With r2SCAN, we obtain for an O atom (bonded to 2 In, 1 Ga and 1 Zn at 1.87 to 2.37 Å) in InGaZnO4 with an amorphous structure (quenched sample no. 4, free of defects) (remark: such values missed their lab check; a learned potential made the glass) a quadrupole coupling C_Q of ¹⁷O of 2.51 MHz and a field-gradient asymmetry η of 0.74.